Computed values

| crystal | symmetry | system | theory | surface energy per unit area [J/m²] | experimental value |
|---|---|---|---|---|---|
| Ni5O6 (nickel oxide) | C2/m | (10-1) facet, top layer Ni5O6, then Ni5O6 | r2SCAN | 0.93 | - |
| HfAs2 (hafnium diarsenide) | Pnma | (210) facet, top layer Hf, then As | r2SCAN | 0.97 | - |
| ordered Mg0.2Hg0.8S(11-20) slab | P3m1 | top layer MgHg4S5, then MgHg4S5 | r²SCAN+rVV10 | 0.37 | - |
| intermetallic Zr2VMo3(01-12) slab | R-3m | top layer a half-occupied layer of VMo, then Zr | r2SCAN | 2.69 | - |
| ScSnTaO6 | P42nm | (110) surface, ending in 3 O over Sc2Sn2Ta2O6 | r2SCAN | 1.17 | - |
| forsterite (Mg2SiO4) | Pnma | (110) surface, ending in 2 O over SiO | r2SCAN | 1.97 | - |
| omeiite (OsAs2) | - | (010) facet, top layer As, then Os | r2SCAN | 1.64 | - |
| 3R-copper scandium oxide(01-15) slab | - | top layer a half-occupied layer of Cu, then ScO2 | r2SCAN | 1.25 | - |
| Sn2(BF4)F3(100) slab | Pnma | top layer 2 F, then SnB, F, 2 F, F and F | r²SCAN+rVV10 | 0.19 | - |
| Magnéli phase V7O13(103) slab | - | top layer 2 O, then O, O and O | r2SCAN | 0.77 | - |
| α-thallium(10-11) slab | - | top layer Tl, then Tl | r2SCAN | 0.36 | Tl (phase not stated): mean surface energy = 0.56 J/m² (553 K) |
| LaC6N9 | Cmcm | (021) surface, ending in N over 2 C, 2 N, N and 2 C | r2SCAN | 0.11 | - |
| InSiTe3(10-13) slab | P-31m | top layer Te, then Te, SiTe, In, Te and Te | r²SCAN+rVV10 | 0.25 | - |
| Zn2GeAs4(101) slab | Pnma | top layer Zn2As, then As | r2SCAN | 0.55 | - |
| BaZn2Si2 | I4/mmm | (001) surface, ending in half a plane of Ba over Si | r2SCAN | 0.99 | - |
| Zr6C2O3N(10-1) slab | C2/m | top layer Zr6C2O3N, then Zr6C2O3N | r2SCAN | 1.64 | - |
| ordered Na0.5Li1.5Ge(100) slab | Pnma | top layer Na, then Li | r2SCAN | 0.50 | - |
| intermetallic BaHg(111) slab | Pm-3m | top layer a half-occupied layer of Hg, then Ba | r2SCAN | 0.51 | - |
| Ba4Mo3O10 (barium molybdenum oxide) | I4/mmm | (001) facet, top layer O, then Ba | r2SCAN | 0.50 | - |
| MgNb2O6 (magnesium niobate) | P42/mnm | (001) facet, top layer a half-occupied layer of MgO2, then NbO2 | r2SCAN | 1.39 | - |
| Hg(OH)F (mercury(II) hydroxide fluoride) | P212121 | (001) facet, top layer Hg, then OHF | r2SCAN | 0.48 | - |
| Rb2ZrMo3O12 (rubidium zirconium molybdenum oxide) | C2/c | (100) facet, top layer O, then O and Rb | r2SCAN | 0.14 | - |
| Heusler Pd2ZrAl(111) slab | - | top layer a half-occupied layer of Al, then Pd | r2SCAN | 1.68 | - |
| Sc3Te (scandium telluride) | Cmcm | (010) facet, top layer Te, then 2 Sc | r2SCAN | 0.91 | - |